Simulation summary

Formula & Symmetry & Theory & Bulk elastic modulus [GPa] \\
\hline
Ga4C3 & No. 166 & PBEsol & 148 \\
Hf2S3Te & No. 156 & rVV10 & 35 \\
VNbC2 & Pmm2 & MACE-MPA-0 (machine-learned potential) & 322 \\
ZnAc2O4 & No. 139 & PBEsol & 147 \\
CoPdNi2N & P4/mmm & MACE-MPA-0 (machine-learned potential) & 197 \\
Zn6HgSe3Te4 & No. 160 & Stillinger-Weber (force field) & 66 \\
TiRhZn & No. 15 & PET-OMat-S (machine-learned potential) & 150 \\
Ra2ZnTeO6 & No. 225 & HSE06 & 122 \\
BaSrAuAg & No. 216 & HISS & 29 \\
Ca2SiGeO6 & No. 225 & rigid-ion Morse (force field) & 224 \\
Na6OPo2 & P-3m1 & PET-MAD-S 1.6 (machine-learned potential) & 23 \\
MgTaPt2 & No. 123 & HSE06 & 176 \\